DFT results

Calculations on Mo_4 cluster on clean Si-Co-Si-trilayer-terminated CoSi₂(111) (energetically preferred 3D or upright adsorption geometry) with r2SCAN+rVV10 yield a shortest Mo-Mo distance in the cluster of 2.44 Å, a minimum distance to surface Si atoms of 2.44 Å, a net atomic charge summed over the cluster, Bader method of 1.38 e, a total Hirshfeld spin moment of the cluster of 0.5 μB and an adhesion energy from a single-point free-cluster reference at the supported geometry (positive if bound) of 15.09 eV. With ωB97M-V//ωB97X-D3(BJ), we obtain for the gas-phase dissociation Mg(thd)2⁻ → Mg(thd)⁻ + thd (thd: 2,2,6,6-tetramethyl-3,5-heptanedionato) (remark: not checked against measurements) a 0 K dissociation energy of 5.03 eV. With optB88-vdW//rev-vdW-DF2, we obtain for the surface reaction C₂H₅_ads → CH₃CH_ads + H_ads on single-crystal Ru(101̄5) (remark: not checked against measurements) a reaction energy at infinite separation of the adsorbed species of -0.25 eV. Calculations on the reaction C3H9Si* + H2O → C3H10OSi + H* at a full inhibitor layer of (dimethylamino)trimethylsilane (bound by SiMe3(NMe2) → SiC3H9* + C2H6N*; 1.3 per nm²) on bare (001) face of TiSi₂ in the C54 structure (Strukturbericht notation) (supercell area of 1.57 nm²) with r2SCAN+rVV10 (remark: this method missed its lab check on layers' densities and losses; a higher saddle may lie on the way; the slab has a lower form) yield an activation barrier from the adsorbed state of 0.55 eV and an apparent barrier (transition state vs. separated reactants) of -0.15 eV. With scalar-relativistic r2SCAN, we obtain for a pair of neutral Br and Ir atoms in vacuum (lowest electronic state identified) a ΔE from the lowest to the next-lowest electronic configuration found at R = 0.35 Å of 0.36 eV, a ΔE from the lowest to the next-lowest electronic configuration found at R = 1 Å of 0.43 eV, a ΔE from the lowest to the next-lowest electronic configuration found at R = 1.1 Å of 0.92 eV, a ΔE from the lowest to the next-lowest electronic configuration found at R = 1.2 Å of 0.93 eV, a ΔE from the lowest to the next-lowest electronic configuration found at R = 1.3 Å of 0.94 eV and a ΔE from the lowest to the next-lowest electronic configuration found at R = 1.4 Å of 0.97 eV. Calculations on the gas-phase reaction Zr(OMe)4(OMe2) → Zr(OMe)4 + Me2O with a collision-limit estimate on ωB97M-V//PBE0-D3(BJ) (remark: not checked against measurements) yield a log10 of the upper limit to the high-pressure-limit rate constant (s⁻¹) at 200 °C of 12.1 and a log10 of the upper limit to the high-pressure-limit rate constant (s⁻¹) at 300 °C of 13.0. Calculations on the reaction In(CH3)3(g) + H* → In(CH3)2* + CH4(g) (exchange with a surface group; the molecule's C atom bonds to the surface group's H atom, and the rest of the molecule stays on the surface) at a surface P atom on H-covered In₀.₅Ga₀.₅P(001), 2×2 reconstructed (one H per dimer, 1.28 nm² cell) with transition-state theory on rev-vdW-DF2//r2SCAN+rVV10 (remark: not checked against measurements; one random arrangement of the alloy) yield a log rate (base 10, s⁻¹ per free site) with the gas at 1 Torr as the initial state, at 400 °C of 0.7, a log rate (base 10, s⁻¹ per free site) with the gas at 1 Torr as the initial state, at 550 °C of 0.6, a log rate (base 10, s⁻¹ per free site) with the gas at 1 Torr as the initial state, at 700 °C of 0.6, a log10 of the surface reaction rate constant in s⁻¹, starting from the adsorbed state, at 400 °C of 7.0, a log10 of the surface reaction rate constant in s⁻¹, starting from the adsorbed state, at 550 °C of 8.0 and a log10 of the surface reaction rate constant in s⁻¹, starting from the adsorbed state, at 700 °C of 8.7. Calculations on magnesium-doped tetragonal Hf₀.₅Zr₀.₅O₂ (space group P42/nmc) with Mg on 3.12% of its cation sites and compensating vacancies on 1.56% of its O sites (on a (001) polar-phase template at -2% epitaxial strain, in its own energetically favored orientation, one Zr₁₆Hf₁₅MgO₆₃ quasirandom configuration) with DFT-LDA (remark: the same calculation in r2SCAN+rVV10 missed its lab check) yield a mean static k value at fixed strain of 42.4, a static dielectric constant ε_33 along the film normal (fixed strain, 4-fold axis along the normal) of 19.8, a minimum principal static dielectric constant (clamped, constant strain) of 19.8, a second-largest principal static permittivity at constant strain of 48.1 and a highest principal static relative permittivity at constant strain of 59.4. With r2SCAN+rVV10, we obtain for zinc-blende-structured Al₀.₆₇Sc₀.₃₃N with 4.17 compensating cation vacancies per 100 cation sites and 4.17 compensating N vacancies per 100 N sites (no applied stress, one SQS realization with cell contents Al₃₀Sc₁₆N₄₆) a volume/cation of 23.21 Å³. With RPBE//r2SCAN+rVV10, we obtain for the etch reaction 1/2 Ga2O3(s) + 3 HCl(g) + 2 NH3(g) → GaCl3(NH3)2(g) + 1.5 H2O(g) of Ga₂O₃(s) in C2/m (remark: only r2SCAN+rVV10 has a lab check's verdict) a ΔE_overall per atom removed of -2.42 eV. Calculations on the reaction O-H* + Mo(C6H6)2 → O-Mo(C6H6)(C6H6·H)* on amorphous HfO₂ surface with an OH density of 6.7 nm⁻² (supercell area of 1.19 nm²) with optB88-vdW//r2SCAN+rVV10 (remark: r2SCAN+rVV10 missed its lab check on barriers; a lower path may exist; one patch of a glass that a learned potential made) yield an activation barrier from the adsorbed state of 1.61 eV. With PBE0-D3(BJ), we obtain for gaseous [Mg(NiPr2)2]2 a shortest Mg-N distance, centre to ligand of 1.960 Å, a longest Mg-N bond length, centre to ligand of 2.115 Å, an IAO atomic charge at the Mg centre of 1.53 e, a Bader charge of the central Mg atom of 1.70 e and a M–M distance, where M is the central atom of 2.910 Å. With rev-vdW-DF2, we obtain for splitting of chemisorbed SiBrCl₂ into adsorbed SiBrCl and a chlorine adatom on Si-terminated TaSi₂(101̄2) a d(Cl–Si) at the transition state for the bond being cleaved of 2.68 Å, a ν_imag of the transition state (magnitude, slab frozen) of 26 1/cm, a net QTAIM charge on the adsorbate in the transition state of -0.73 e and a zero-point energy correction to the forward activation energy of -0.01 eV. Calculations on the P21/c monoclinic phase of HfO₂ with Ge dopants occupying 25% of cation sites (no applied stress, one SQS realization with cell contents Hf₂₄Ge₈O₆₄) with HSE06 hybrid DFT (remark: not checked against measurements; the monoclinic phase is strongly distorted) yield a computed VBM–CBM gap (counting any defect levels) of 5.11 eV. Calculations on the exchange reaction PtCl₂(CO)₂(g) + AlH(CH₃)₂(g) → PtHCl(CO)₂(g) + Al(CH₃)₂Cl(g) with PW6B95-D3(BJ)//ωB97X-D3(BJ) (remark: not checked against measurements) yield a 298 K reaction enthalpy of -147.5 kJ mol⁻¹. Calculations on a Ga DB backed by three N atoms near the Al₀.₂₅Ga₀.₇₅N(0001)/Al₂O₃ interface (d = 0.8 Å into Al₀.₂₅Ga₀.₇₅N, interface 1: Ga-polar Al₀.₂₅Ga₀.₇₅N(0001)/Al₂O₃) with HSE06 hybrid DFT (remark: one site in one model) yield a net spin magnetic moment in charge state -1 of 0.00 μB, a length of the shortest bond formed by the Ga atom, with N, charge state -1 of 2.126 Å and an IAO charge of the Ga atom, charge state -1 of 0.32 e.